1. RbLi₂Mn₂SiAs (P4/nmm): r²SCAN calculated density 3.81 g/cc, energy above the convex hull of competing phases 108 meV atom⁻¹, E_coh 3.00 eV/atom
2. W₃MoGe (P4/nmm), (001)-oriented surface: r²SCAN surface energy σ 1.2 J/m2
3. Cu₂O₃ (Fdd2): HSE theoretical E_g 1.5 eV
4. KReO₄ (I4₁/a): r²SCAN bulk elastic modulus 25 GPa; vs measured: bulk modulus = 18 GPa
5. SrP₃ (C2/m): r²SCAN bulk elastic modulus 51 GPa
6. SrV4O10 (P-1): r2SCAN+U cell volume per atom 13 Å³ per atom
7. HfPtSn (F-43m): r²SCAN E_f -1.1 eV/atom
8. stannite Cu2ZnGeS4 (I-42m): r²SCAN calculated density 4.41 g/cc, energy above the convex hull of competing phases -1 meV atom⁻¹, E_coh 3.68 eV/atom; vs measured: density = 4.354 g/cm³ (stannite, 300 K, X-ray)
9. Sr9Lu3ScGa2O18 (P-3c1): r²SCAN bulk elastic modulus 107 GPa
10. Ta₂OsIr₄Pd (P4/mmm), (112)-oriented surface: r²SCAN surface energy σ 2.7 J/m2
11. SrCa₂Ni₃Ir₃ (P2): r²SCAN shear modulus μ 57 GPa, Young's modulus (Y) 150 GPa
12. Ni₇Al (Fm-3m): r²SCAN theoretical E_g 0.0 eV
13. In₃AlO₆ (R-3), (11-23)-oriented surface: r²SCAN surface energy σ 1.4 J/m2
14. Fe₂SbTe₃ (P2₁): r²SCAN E_f 0.0 eV/atom
15. Ca₂RhH₆ (Fm-3m): r²SCAN cell volume per atom 10 Å³ per atom
16. GaAl2Sb3 (I-4m2): r²SCAN bulk elastic modulus 55 GPa